Simulation summary

HfSn<sub>2</sub>O<sub>6</sub> (space group Pnnm) | GGA-PBEsol | bulk modulus: 201 GPa
HfCoGa<sub>5</sub> (space group P4/mmm) | r²SCAN+rVV10 | formation energy: -0.36 eV/atom
Bi<sub>2</sub>MnTe<sub>4</sub> (space group R-3m) | r²SCAN+rVV10 | exfoliation energy: 18.9 meV/Å² | exfoliation energy without the dispersion term: 4.19 meV/Å²
BaMo3Se3 (space group P63/m) | HSE | computed band gap: 0.00 eV
Ba<sub>2</sub>Ga<sub>2</sub>O<sub>5</sub> (space group Pbca) | r²SCAN | density: 5.73 g/cm³ | energy above competing phases: 27 meV/atom | cohesive energy: 5.20 eV/atom
BaZnAsF(102) slab (space group P4/nmm) | r²SCAN+rVV10 | ionization potential: 3.44 eV
Cu<sub>4</sub>AuZn (space group C2/m) | r²SCAN | magnetic moment: 0.00 μB/atom
Ti<sub>3</sub>Co<sub>4</sub>Ga (space group P4/mmm) | r²SCAN | bulk modulus: 169 GPa
Li2SmAu3 (space group P4/mmm) | r²SCAN | formation energy: -0.64 eV/atom
ErAgPb (space group P-62m) | r²SCAN | volume: 24.0 Å³/atom
Ir3Te8 (space group R-3) | r²SCAN+rVV10 | formation energy: -0.30 eV/atom
Ba<sub>4</sub>Ir<sub>2</sub>O<sub>9</sub> (space group P321) | r²SCAN | bulk modulus: 87 GPa
K<sub>2</sub>CuNbSe<sub>4</sub> (space group Fddd) | an optimally tuned hybrid with spin-orbit coupling | computed band gap: 3.05 eV
Zn<sub>3</sub>BeSe<sub>4</sub>(100) slab (space group P-43m) | r²SCAN+rVV10 | surface energy: 0.80 J/m2
BaCuScTe<sub>3</sub> (space group Cmcm) | HSE | computed least direct gap: 1.27 eV | computed band gap with spin-orbit coupling: 0.65 eV
GaAlSe<sub>3</sub> (space group Cc) | HSE | computed least direct gap: 2.51 eV | computed band gap with spin-orbit coupling: 2.46 eV
ScB<sub>4</sub>(211) slab (space group P4/mbm) | r²SCAN+rVV10 | surface energy: 2.13 J/m2
LiNb8O10 (space group I41/amd) | r²SCAN | shear modulus: 68 GPa | Young's modulus: 181 GPa
LiGe<sub>3</sub>SbTe<sub>5</sub> (space group R3m) | r²SCAN | volume: 28.1 Å³/atom
Na<sub>2</sub>CuAlP<sub>2</sub> (space group Ibam) | r²SCAN | electronic permittivity by r2SCAN: 7.71
Sr8LaZr7O24 (space group P-1), (1-10) surface | r²SCAN | surface energy: 1.14 J/m2
Hf11N12 (space group P-1) | r²SCAN, for its lowest face | surface energy: 1.47 J/m² | work function: 2.22 eV
Ag<sub>2</sub>GeSe<sub>2</sub>S (space group Cmc2<sub>1</sub>) | HSE06+D3 | magnetic moment: 0.00 μB/atom
Sc16In15AlO48 (space group R3) | r²SCANh | computed band gap: 4.88 eV
CaMn(CO<sub>3</sub>)<sub>2</sub> (space group R-3), face: (1 0 0) | r²SCAN+U, with faces that a learned potential relaxed and DFT didn't | formation energy of a 5 nm particle, from slabs that a learned potential relaxed and DFT didn't: -2.127 eV per atom
Cu3MgFe2O8 (space group C2/m) | r²SCAN+U | volume: 10.3 Å³/atom
Ca<sub>2</sub>Zn<sub>6</sub>Al (space group R-3m) | r²SCAN+rVV10 | bulk modulus: 68 GPa
PbLa<sub>3</sub>Te<sub>2</sub> (space group Immm) | r²SCAN | shear modulus: 29 GPa | Young's modulus: 74 GPa
Ag<sub>7</sub>Ga<sub>5</sub> (space group C2/m) | GGA-PBEsol | formation energy: -0.04 eV/atom
Y36WMo5O72 (space group P-1) | HSE | computed band gap: 3.66 eV
NaSbBr<sub>4</sub> (space group P2/c), neutral bromine vacancy | r²SCAN+rVV10 | change of the net moment by a vacancy: 1 μB
GaAl<sub>2</sub>N<sub>3</sub> (space group Cm) | r²SCAN | density: 4.27 g/cm³ | energy above competing phases: 6 meV/atom | cohesive energy: 5.36 eV/atom